CuPdAu₇ (space group #163) was studied in PET-OMAD-S (machine-learned potential), where its polycrystalline shear modulus in the Voigt-Reuss-Hill approximation equals 26.50 GPa, its E_VRH equals 75.47 GPa, its ω_max(Γ) of the simulation cell equals 181.4 1/cm, its ΔE relative to the P312 configuration equals 2.272 meV/atom, its Poisson's ratio (Voigt–Reuss–Hill average) equals 0.424 and its isotropic aggregate VP equals 3.368 km s⁻¹.

CdZr₃O (space group #63) was studied in MACE-MPA-0 (machine-learned potential), where its polycrystalline shear modulus in the Voigt-Reuss-Hill approximation equals 50.38 GPa, its E_VRH equals 133.2 GPa, its Poisson's ratio (Voigt–Reuss–Hill average) equals 0.322, its isotropic aggregate VP equals 5.146 km s⁻¹, its aggregate shear-wave velocity VS equals 2.636 km s⁻¹ and its ΘD (elastic) equals 332.9 K.